Computed values

Ir(100) with an adlayer of Al atoms, in-plane cell area 1.19 nm² by r²SCAN+rVV10//rev-vdW-DF2 (remark: not checked against measurements) => mean formation energy per adsorbate (0.8 per nm², against Al(s)) -2.27 eV, mean formation energy per adsorbate (3.4 per nm², against Al(s)) -2.21 eV, mean formation energy per adsorbate (5.0 per nm², against Al(s)) -2.19 eV, mean formation energy per adsorbate (6.7 per nm², against Al(s)) -2.19 eV, mean formation energy per adsorbate (8.4 per nm², against Al(s)) -2.00 eV, mean formation energy per adsorbate (10.1 per nm², against Al(s)) -1.85 eV
rearranged form of bare β-Ga2O3(010), after replacing 7.3 O per nm² by S, reaction O(surface) + H2S(g) → S(surface) + H2O(g), surface area of 1.37 nm² per cell by r²SCAN+rVV10 (remark: not checked against measurements; a rebuilt layer, which a real surface needn't reach) => mean reaction energy (from zero up to this coverage) -0.79 eV, mean reaction energy (from 5.1 per nm² up to this coverage) -0.39 eV
near-interface Ge vacancy in a pseudomorphic Si0.5Ge0.5/Si(001) heterostructure, Si0.5Ge0.5 side of interface 1, d = 4.9 Å, NN = 2 Ge + 2 Si by r2SCAN meta-GGA (remark: one site in one model; the same calculation in HSE06 missed its lab check) => effective correlation energy U (charge -1) 0.12 eV
gaseous Mo(iPr)F5, name: pentafluoro(isopropyl)molybdenum by ωB97M-V without VV10//ωB97X-D3(BJ) => dipole moment 3.74 D